DFT results

LDA gives FeNi3 (I4/mmm) a DOS within ~0.2 eV of EF of 1.060 states/eV per atom, an average electron speed at the Fermi level of 2.292 10⁵ m/s, an electron spin polarization in an energy window around EF of -64.71 % and a largest local spin magnetic moment μ_spin of 2.669 Bohr magnetons. Measurements on FeNi3 (Cu3Au type, Pm-3m) find an ordered moment of 2.97 μB (for Fe, ordered, neutron diffraction).

r²SCAN predicts that CoW₈ (I4/mmm) (keeping the V₈Co lattice) has a ⟨dNN⟩ of 2.526 Å and a mean distance between the tungsten site and the 14 closest atoms of 2.726 Å.